compound; symmetry; case; theory; remark; result
HfSn2SiO8; I-4m2; neutral Sn vacancy (8-fold site), 48-atom cell; r²SCAN; -; "net spin moment of the cell 4 μB; largest spin moment on one atom 0.399 μB"
SrPtGa; #194; cadmium on the gallium site (Cd_Ga), 1 of 8 replaced; r²SCAN; -; density of states within about 0.4 eV of the Fermi level 0.529 states/eV per atom
FeSbSe; #14; (1 0 0)-oriented surface, thickness t = 11.3 Å; r2SCAN+rVV10; doubtful: it includes the strain energy of another functional's geometry; surface energy 1.27 J/m²
BaZnAl₃; #107; neutral aluminum interstitial (Alᵢ), 45-atom supercell; HSE; -; density of states within about 0.4 eV of the Fermi level 0.257 states/eV per atom
Fe8Zn; I4/mmm; -; HSE; -; magnetic moment 2.50 μB per atom
AgHg₂TlS₄; #121; -; GGA-PBEsol; -; formation energy -0.18 eV per atom
CaSbO₄; #2; -; MACE-MPA-0 (machine-learned potential); -; lowest optical phonon at the zone centre (negative if imaginary) 115.3 cm⁻¹
Cr₂CoC; #62; -; LDA; doubtful: it includes the strain energy of another functional's geometry; formation energy -0.14 eV per atom
TiSn₃S₆Se₂; #164; neutral selenium vacancy defect (v_Se), 36-atom supercell; HSE06+D3(BJ); doubtful: the cells may differ in a second way, such as a distortion that only some of them made, so their differences needn't come from the stated change; "calculated widest gap near the Fermi level 0.950 eV; calculated gap between filled and empty levels 0.950 eV"
Rb₂LaOsO₆; #225; scandium on the lanthanum site (Sc_La), 1 of 4 replaced; SevenNet-l3i5 (machine-learned potential); -; substitution energy 1.12 eV
YAuAgAl; #216; -; PET-OMAD-S (machine-learned potential); -; formation energy -0.55 eV per atom
Pd2AuBi; Fm-3m; Si substituting for Bi, 1 in 8; GGA-PBEsol; doubtful; substitution energy -0.74 eV
vacancy-ordered double perovskite cesium hexabromohafnate; -; (1 1 1)-oriented surface, thickness t = 6.2 Å; LDA; -; electron affinity 3.13 eV
Ba₅O₄; #87; (1 0 1)-oriented surface, thickness t = 9.3 Å; r²SCAN; -; ionization energy 2.40 eV
Ta₂Co₃Au₂; #166; (0001)-oriented surface, thickness t = 19.9 Å; HISS; doubtful: the cells may be in different spin or electronic states, so their differences needn't come from the stated change; work function 5.23 eV
Ti₂GaN MAX phase; -; niobium on the titanium site (Nb_Ti), 1 of 16 replaced; r²SCAN; -; density of states within about 0.4 eV of the Fermi level 0.415 states/eV per atom
CaRh₃Sn₂; #183; neutral calcium vacancy defect (v_Ca), 36-atom supercell; HSE; -; density of states within about 0.4 eV of the Fermi level 0.406 states/eV per atom
akimotoite (MgSiO3); R-3; Pt substituting for Mg, 1 in 8; r2SCAN+rVV10; -; substitution energy 8.31 eV
anti-K2NiF4-type K₄OBr₂; -; (1 0 0)-oriented surface, thickness t = 5.1 Å; HSE; -; "mean distance to the nearest neighbour 2.753 Å; distance between the film's outermost nuclei 3.059 Å; shortest distance between two atoms 2.481 Å"
Ba₂CaAu; #123; neutral calcium vacancy defect (v_Ca), vs. pure elements, 32 atoms/cell; GGA-PBEsol; -; formation energy 0.83 eV
Zr₂TiO₆; #136; (1 0 0)-oriented surface, thickness t = 9.5 Å; LDA; doubtful: it includes the strain energy of another functional's geometry; surface energy 1.28 J/m²
Ta2Cr2O11; R-3m; sheet, 1 layer; HSE06+D3; -; cleavage energy 0.28 J/m²
TiRh₂Ni; #123; neutral nickel-on-titanium antisite (Ni_Ti), 32-atom supercell; r²SCAN; -; "density of states within about 0.4 eV of the Fermi level 0.914 states/eV per atom; spin polarisation near the Fermi level -6.78 %; net spin moment of the cell 9.638 μB; largest spin moment on one atom 1.055 μB"
Ta₅TiC₅Si; #8; neutral carbon interstitial (Cᵢ), 36-atom supercell; vdW-DF2; -; density of states within about 0.4 eV of the Fermi level 0.356 states/eV per atom
Sr₂ScO₃Cl; #129; (1 0 0)-oriented surface, thickness t = 6.1 Å; GGA-PBEsol; -; electron affinity 1.75 eV
Al₂C; #164; (112̄0)-oriented surface, thickness t = 7.7 Å; GGA-PBEsol; -; surface energy 2.04 J/m²
AgCu₂; #139; (1 1 0)-oriented surface, thickness t = 9.6 Å; HSE; -; density of states within about 0.2 eV of the Fermi level 0.190 states/eV per atom
Hf2TaIr; P4/mmm; neutral Ta-on-Ir antisite, 32-atom cell, from the pure elements; rev-vdW-DF2; doubtful: it includes the strain energy of another functional's geometry; formation energy 2.58 eV
InGa₂P₂Sb; #44; (1 0 0)-oriented surface, thickness t = 8.1 Å; HSE; -; electron affinity 3.75 eV
Ga2AlNP2; P3m1; In substituting for Al (next to 1 N), 16.7% In; r²SCAN; -; "lattice constant a 3.659 Å; lattice constant c 18.08 Å; mean distance from the doped site to its nearest neighbour 2.180 Å; change in volume per atom 1.580 %"
Sc₂TaNbPd₁₂; #139; -; SCAN; -; density of states within about 0.4 eV of the Fermi level 0.414 states/eV per atom
Pd₆Ge₂S; #189; manganese on the palladium site (Mn_Pd) (4-fold site), 16.7% Mn doping; OFR2; -; "density of states within about 0.4 eV of the Fermi level 0.360 states/eV per atom; spin polarisation near the Fermi level -8.74 %; net spin moment of the cell 2.034 μB; largest spin moment on one atom 2.396 μB"